* ordered Mg0.5Zn0.5Se in No. 156, (11-20) slab, MgZnSe2 termination above MgZnSe2: r²SCAN+rVV10 E_surf 0.53 J m-2
* LiNbO3-type ZnSnO3 in R3c, (11-20) surface, ending in O over O and O: DFT (r2SCAN) E_surf 1.59 J m-2
* CrPd5As in P4/mmm, (001) surface, ending in half a plane of As over 2 Pd: DFT (r2SCAN) E_surf 1.21 J m-2
* BaS2O7 in No. 2, (01-1) slab, O termination above S and 2 O: DFT (r2SCAN) E_surf 0.24 J m-2
* NZP-type CdZr4P6O24, (10-11) slab, O termination above O, P, O, O and Zr: DFT (r2SCAN) E_surf 1.33 J m-2
* Er3CuSiS7 in P63, (10-10) surface, ending in S over S and Er: DFT (r2SCAN) E_surf 0.68 J m-2
* Rb2LiVCl6 in C2/m, (010) surface, ending in 2 Cl over Rb2LiVCl2: r²SCAN+U E_surf 0.19 J m-2
* MnF3 in No. 15, (10-1) slab, F termination above MnF: r²SCAN+U E_surf 0.54 J m-2
* ZrCu2Na2S4 in No. 12, (20-1) slab, Cu termination above Na: DFT (r2SCAN) E_surf 0.33 J m-2
* Al4Zr3C6 in No. 166, (0001) slab, Al termination above C: DFT (r2SCAN) E_surf 1.19 J m-2
* PuOF in No. 129, (001) slab, F termination above Pu: DFT (r2SCAN) E_surf 0.89 J m-2
* AuRbO in No. 139, (101) slab, a half layer of Rb termination above O: DFT (r2SCAN) E_surf 0.37 J m-2